According to r2SCAN, the In-Li pair (InGa–LiGa) in wurtzite GaN (P63mc) (charge -2, Cs symmetry, local vibrational mode: the 7th highest of 9, in a phonon gap) (remark: its lab check passed, but had no case like this) has a vibrational frequency in the harmonic approximation of 426 cm⁻¹, a harmonic mode frequency ω (defect Li as ⁶Li instead of ⁷Li) of 435 cm⁻¹ and a harmonic frequency ω with nitrogen-15 substituted for one nitrogen-14 atom at a distance of 2.03 Å from the defect's lithium of 423 cm⁻¹.

According to harmonic transition-state theory on r²SCAN+rVV10//rev-vdW-DF2, the reaction CH3CH2I* → CH2CH2I* + H* on Ru(0001) precovered with 2.0 CH2CHCHCH2 per nm² (1.02 nm² cell) (remark: the same calculation in rev-vdW-DF2 missed its lab check on clean surfaces' barriers; any barrier to entering the layer is left out; the saddle is mainly another motion than the bond's breaking; further bonds break past the saddle) has a log10 of the probability of reaction per impinging gas molecule at 300 °C, provided the layer does not block it of 0.0.

At the HSE06-D3(BJ)//r²SCAN+rVV10 with a CCSD(T) cluster correction level, the reaction O-SiH2(NHtBu)* + OH → O-SiH(NHtBu)* + H2O (hydrogen abstraction by a radical; following O-H* + SiH2(NHtBu)2 → O-SiH2(NHtBu)* + tBuNH2; the grafted Si is bonded to one O of the surface) on (101)-oriented alpha-cristobalite SiO2 with a silanol number of 4.9 OH/nm2 (all single silanols) (lateral cell size 1.63 nm²) (remark: not checked against measurements; no saddle was found) shows an overall energy barrier including desorption (largest rise from any state to a subsequent one) of 0.11 eV.

At the DD-RSH-CAM level, a Pd-for-Y substitution (PdY) in YAG (Al5Y3O12) shows a nearest-neighbour distance dNN of Pd (neighbour: O), charge +2 of 1.89 Å, a Pd dopant offset from the lattice site at q = +2 of 0.63 Å, a nearest-neighbour distance dNN of Pd (neighbour: O), charge +1 of 1.95 Å, a Pd dopant offset from the lattice site at q = +1 of 0.60 Å, a nearest-neighbour distance dNN of Pd (neighbour: O), charge 0 of 1.98 Å and a Pd dopant offset from the lattice site at q = 0 of 0.54 Å.

At the r²SCAN+rVV10 level, a free-standing (-111) film of 5 cation layers cut from monoclinic (P21/c) HfO2 (with 6 H2O taken up on each face per 44 Å² cell) (remark: not checked against measurements) shows an average Bader charge of surface H2O bonded to 1 cation of 0.01 e.

According to r2SCAN, H_i in the interface region of Al2O3 on In-terminated InAs(001) (1.0 Å into the InAs from interface 2, the lower cation-terminated (001) face of InAs against Al2O3, bonded to 1 O at charge +1, bonded to 1 In at charge -1, Fermi level at the VBM of InAs, against H2 molecules) (remark: one site in one model; not converged with the cell's size; not checked against measurements) has an E^f (q = +1) of -1.04 eV.

According to LAK on r²SCAN geometries, a Ga atom (bonded to 5 O; 2.69 Å from the defect) at an O vacancy holding one H (charge +1; as H on metal; the missing O was bonded to 2 In, 1 Ga and 1 Zn; nearest metals In at 2.0 Å, In at 2.1 Å, Ga at 2.7 Å, Zn at 2.9 Å and Zn at 3.0 Å) in amorphous indium gallium zinc oxide with an atomic ratio of In:Ga:Zn = 3:2:1 (remark: such values missed their lab check; a learned potential made the glass) has a nuclear quadrupole coupling constant C_Q of ⁷¹Ga of -18.7 MHz.

At the PW6B95-D3(BJ)//ωB97X-D3(BJ) level, the gas-phase conversion of TiCl4 to Ti(CH3S)Cl3 via protonolysis by CH3SH with release of HCl (remark: the same calculation in ωB97M-V missed its lab check on activation energies) shows an enthalpy of the singlet transition state relative to the separated reactants at 298 K of 68.7 kJ mol⁻¹.

At the ωB97M-V//ωB97X-D3(BJ) level, the gas-phase dissociation MgCp(iPr)⁻ → MgCp + iPr⁻ (remark: not checked against measurements; the ion is at best metastable) shows a dissociation energy D_0 of 2.48 eV.

At the ωB97X-D3(BJ) level, an intermediate of the gas-phase ligand exchange WH2Cl4 + BH3 → WH3Cl3 + BH2Cl (singlet, with both the old and the new bonds) shows a r(W–Cl) of the scissile bond of 2.49 Å, a W-Cl Mayer bond order (bond broken by the reaction) of 0.47, a r(B–H) of the scissile bond of 1.35 Å, a B-H Mayer bond order (bond broken by the reaction) of 0.45, a W–H distance (bond formed in the reaction) of 1.84 Å and a W-H MBO (bond formed on reaction) of 0.46.

At the r²SCAN+rVV10 on r²SCAN geometries level, an excess Ni atom in non-crystalline SnO2 (charge +3, Fermi level at the gap centre, ⟨lowest-energy site⟩ averaged over the simulation cells) (remark: not checked against measurements; a learned potential made the glass) shows an E_sol (ref. bulk Ni) of -3.18 eV and an incorporation energy relative to an isolated Ni atom of -8.03 eV.

According to r²SCAN+rVV10, a perovskite cell of 8 BaTiO3 units with co-substitution of 3 Ba by La and 3 Ti by Al (disorder modeled by one quasirandom supercell at zero stress) (remark: not checked against measurements) has a ΔE vs. 0.625 BaTiO3 (perovskite) + 0.375 LaAlO3 (perovskite) of 160.7 meV per formula unit.

At the rev-vdW-DF2 level, the reaction (CH3)3CNH2* → CH3C(CH2)(CH3)NH2* + H* on Rh(111) precovered with 2.5 Me-amd per nm² (1.57 nm² cell, Me-amd: N,N'-dimethylacetamidinate) (remark: this method missed its lab check on clean surfaces' barriers; the clean surface's cell may differ in width) shows an ETS(covered) − ETS(clean), both relative to the gas phase of 0.45 eV.

At the HSE06 on r²SCAN geometries level, a Zn atom (bonded to 4 O; 3.78 Å from the defect) at an O vacancy holding one H (charge -1; as H on metal; the missing O was bonded to 1 In, 1 Ga and 2 Zn; nearest metals Ga at 1.5 Å, Zn at 1.9 Å, In at 2.0 Å, Zn at 2.7 Å and Zn at 2.8 Å) in amorphous indium gallium zinc oxide with an atomic ratio of In:Ga:Zn = 5:1:6 (remark: such values missed their lab check; a learned potential made the glass; it may ionize in a larger cell; metals trap two of the electrons, and in HSE06 such forms are almost never as stable as charge +1) shows a C_Q(⁶⁷Zn) of -19.9 MHz.

At the r2SCAN level, WC (P-6m2) (WC-type structure, under a constant hydrostatic tension of 2 GPa, in tension along [2-1-10], other stresses relaxed, stress and strain counted from the hydrostatic state) shows an ε_trans along [0001] at ε_axial = +1% of -0.1 %, an ε_trans along [0001] at ε_axial = +2.5% of -0.3 %, an ε_trans along [0001] at ε_axial = +5% of -0.6 %, an ε_trans along [0001] at ε_axial = +7.5% of -0.9 %, an ε_trans along [0001] at ε_axial = +10% of -1.1 % and an ε_trans along [0001] at ε_axial = +12.5% of -1.4 %.

According to PBEsol with a finer k-mesh on r²SCAN+rVV10 geometries, a shorted capacitor of wurtzite Al0.67Sc0.33N (0001) between a platinum (111) bottom electrode and a gold (111) top electrode (8 cation planes thick, ordered alloy with zigzag chains of the rarer cation, fcc Pt and fcc Au strained to fit the film, abrupt single-domain model, at the bottom electrode) (remark: the same calculation in r2SCAN+rVV10 missed its lab check; includes any change in the interface's bonding) has a ΔφBn on switching P from pointing toward the electrode to pointing away from it of -0.33 eV.

At the r²SCAN+rVV10//rev-vdW-DF2 level, the NH2* + O* → NH* + OH* reaction on η2-phase CuAl(001) (Al/Cu-terminated, b < c < a) (remark: not checked against measurements) shows a reaction energy relative to isolated adsorbed species, without coadsorbate interactions of 0.81 eV.

According to HSE06, Fe at an interstitial site (Fe_{i}) in alpha-Al2O3 (R-3c) (total magnetization (μB): 1 for q = -1, 2 for q = -2) (remark: one charge is never the lowest (negative U); the spin is unsure) has a charge-state transition level (−1/−2) referenced to the VBM of 7.14 eV and a charge-state transition level (−1/−2) under the CBM of 0.98 eV.

According to DD-PBE0 on HSE06 geometries, a Bi-vacancy complex (BiGe–VGe) in α-Ge (at the measured lattice, charge -2, spin 1/2, about Cs symmetry, nucleus: Ge with 4 Ge at 2.45 to 2.46 Å, 4.26 Å from the atom with the most spin, mean of 2 alike) (remark: probably depends on the cell's size; sensitive to the k-mesh; the isotropic part lacks core polarization) has a ⁷³Ge isotropic HF parameter a of -3.57 MHz and a ⁷³Ge dipolar hyperfine constant T (A∥ = a_iso + 2T) of -1.04 MHz.

At the PBEsol at r²SCAN's lattice level, the Al-C pair (AlSi–CSi) in 3C-SiC (F-43m) (3C polytype, charge -1, Cs symmetry, local vibrational mode: the 2nd highest of 4, mostly of atoms other than the defect's C, in a phonon gap) (remark: its lab check passed, but had no case like this) shows a vibrational frequency in the harmonic approximation of 707 cm⁻¹.

At the r2SCAN level, an O atom (bonded to 1 In and 2 Ga; to 2 In and 1 Ga without the defect; 3.68 Å from the defect) at interstitial H (charge +1; as a hydroxyl; nearest metals Ga at 2.4 Å, Ga at 2.5 Å, Ga at 2.9 Å, Ga at 2.9 Å and In at 3.4 Å) in amorphous indium gallium zinc oxide with an atomic ratio of In:Ga:Zn = 2:3:1 (remark: such values missed their lab check; a learned potential made the glass) shows a C_Q (e²qQ/h) of ¹⁷O of -4.47 MHz and an asymmetry parameter of the nuclear quadrupole interaction of 0.60.

At the transition-state theory on PBEsol level, a single W adatom at a close-packed step of Ta(110) (remark: the same calculation in r2SCAN+rVV10 missed its lab check on barriers) shows a terrace hopping rate per path at 25 °C of 0.74 s⁻¹, a terrace hopping rate per path at 100 °C of 230 s⁻¹, a terrace hopping rate per path at 250 °C of 160000 s⁻¹ and a terrace hopping rate per path at 400 °C of 6.1e+06 s⁻¹.

At the ωB97X-D3(BJ) level, the gas-phase insertion TaH3Cp2 + SiF2 → TaH2(SiHF2)Cp2 shows a Hirshfeld atomic charge q(Ta) in the product of 0.23 e and a Hirshfeld atomic charge q(Si) in the product of 0.28 e.

According to r²SCAN on HSE06 geometries, the C-La pair (CO–LaZr) in ordered Hf0.5Zr0.5O2 (Pc) (polar orthorhombic phase, Hf and Zr in alternate (001) planes, charge 0, spin 1/2, on the O site with 1 Hf and 2 Zr at a mean 2.11 Å, about C1 symmetry, nucleus: O with 2 Zr at 2.00 to 2.20 Å and 1 Hf at 2.10 Å, 2.85 Å from the atom with the most spin) (remark: in a test radical the isotropic part was over 25% off the all-electron value) has a ¹⁷O isotropic hyperfine coupling constant of -11.0 MHz and an anisotropic ¹⁷O hyperfine coupling constant b (A∥ = a + 2b) of -3.57 MHz.